| crystal | space group | system | functional | remark | result |
|---|---|---|---|---|---|
| HfNb2CN2 | No. 107 | - | GGA-PBE | - | density of electronic states g(E) within roughly 0.2 eV on either side of the Fermi level 0.304 states/eV per atom; unscreened plasma energy averaged over polarisation directions 7.128 eV; unscreened plasma energy in the basal plane 8.639 eV; intraband plasma energy for polarisation parallel to the c axis 1.786 eV; directionally averaged resistivity–mean free path product 8.278 10⁻¹⁶ Ω m²; basal-plane ρλ 5.663 10⁻¹⁶ Ω m² |
| In5PAs4 | I-4 | - | SevenNet-0 (machine-learned potential) | - | ΔH_f -0.22 eV atom⁻¹ |
| GeSi5N8 | No. 6 | -1.5% biaxial strain parallel to (100) | MACE-MPA-0 (machine-learned potential) | - | cell volume per atom 10.7 Å³/atom |
| HfTi3O8 | Cm | - | GGA-PBE | - | average electron effective mass 0.77 m_0 |
| Ga2AlP3 | No. 156 | - | RPBE+D3(BJ) | - | theoretical direct gap E_g,dir 1.876 eV |
| RuPb2TaO6 | Fm-3m | -1% biaxial strain in the (111) plane | GGA-PBE | - | cell length a 8.048 Å; ρ_calc 10.10 g cm⁻³; avg. NN distance r_NN 2.165 Å; d_min(Pb–first shell) 2.824 Å; longest center-to-vertex distance in the Pb coordination polyhedron 2.890 Å; lattice strain perpendicular to the (111) planes 1.257 % |
| SnZnTe2 | No. 160 | - | HSE06@PBE | - | theoretical VBM–CBM gap 0.50 eV |
| Cd3S2Te | No. 12 | - | GGA-PBEsol | - | cell length a 17.41 Å; lattice parameter b 3.914 Å; unit-cell parameter c 8.049 Å; ρ_calc 6.570 g cm⁻³; avg. NN distance r_NN 2.691 Å; angle between the a and c axes of the conventional cell 102.7 ° |
| BaPbSn2O6 | No. 123 | -1% axial strain in the [110] direction | SevenNet-l3i5 (machine-learned potential) | - | cell volume per atom 14.3 Å³/atom |
| YScNb2O8 | P1 | -1.5% uniaxial strain along [010], other dimensions held | MACE-MPA-0 (machine-learned potential) | - | elastic strain energy 2.271 meV/atom; uniaxial stress (tension positive) -4.067 GPa |
| GaAl5PAs5 | No. 156 | - | revPBE+D3 | - | density of electronic states g(E) within roughly 0.4 eV on either side of the Fermi level 0.273 states/eV per atom |
| L11 NiCu | R-3m | - | WC | doubtful | density of electronic states g(E) within roughly 0.2 eV on either side of the Fermi level 0.815 states/eV per atom |